First-principles data

PtNO2F6 (space group Cmmm) (+0.8% uniaxial strain along [010]) was studied in r2SCAN+D3(BJ), where its lattice constant a equals 6.527 Å, its lattice constant b equals 6.932 Å, its lattice constant c equals 5.517 Å, its density equals 4.724 g/cm³, its mean distance to the nearest neighbour equals 1.672 Å and its shortest distance from F to its first shell of neighbours equals 1.896 Å.
Within HSE06+D3, C4H5NO3 (space group P212121) (at 4 GPa) is found to have a calculated band gap of 5.65 eV.
Within DFT (LDA), La2Cu2O5 (space group P42/m, No. 84) is found to have a density of states within about 0.4 eV of the Fermi level of 0.377 states/eV per atom.
Mg3Cu4Sn (space group I4/mmm) was studied in SOGGA, where its density of states within about 0.2 eV of the Fermi level equals 0.250 states/eV per atom.
Within DFT-PBEsol, ScCr2AlO6 (space group R3, No. 146) (uniaxial strain ∥ [0001]: -0.8%) is found to have a mean transverse strain of 0.232 %.
Within DFT-PBEsol, BaSr2CaS4 (space group Cmmm) (-3% biaxial strain in the (001) plane, other dimensions held) is found to have a calculated band gap of 1.87 eV.
YAuPd4 (space group F-43m, No. 216) was studied in HISS, where its calculated band gap equals 0.00 eV.
Within DFT-HSE06, PdNi2InSb (space group P3m1, No. 156) (ε_biax = +3% in the (0001) plane) is found to have a volume of 17.0 Å³ per atom.
Ni2Cu4Al9 (space group P-3m1, No. 164) (at 10 GPa) was studied in PET-OMat-S (machine-learned potential), where its volume equals 13.4 Å³ per atom.
Within MACE-MPA-0 (machine-learned potential), TaNb2Co8Al (space group R3m) is found to have a lowest optical phonon at the zone centre (negative if imaginary) of 41.66 cm⁻¹.
PtPd5As (space group P4/mmm, No. 123) (ε_biax = +0.75% in the (001) plane) was studied in MACE-MPA-0 (machine-learned potential), where its energy relative to the unstrained cell equals 0.952 meV/atom and its mean in-plane stress, positive in tension equals 1.254 GPa.
As2SeOBr2 (space group Pm, No. 6) was studied in DD-r2SCANH, where its calculated band gap equals 2.36 eV.
Within evGW@r2SCAN, RbReO4 (space group I41/a, No. 88) (ε_biax = +2% in the (100) plane) is found to have a calculated band gap of 8.43 eV.
Cd2Zn2STe3 (space group R3m) was studied in Stillinger-Weber (force field), where its elastic constant C44 equals 21.37 GPa, its Poisson's ratio (Hill average) equals 0.318, its longitudinal speed of sound in a polycrystal equals 3.773 km/s, its transverse speed of sound in a polycrystal equals 1.950 km/s and its elastic Debye temperature equals 212.9 K.
NbCo3NiAg (space group R3m, No. 160) (at 6 GPa) was studied in DFT-HSE06, where its volume equals 12.7 Å³ per atom.
MgSc2Sn2 (space group P4/mbm) was studied in SevenNet-l3i5 (machine-learned potential), where its bulk modulus equals 59 GPa.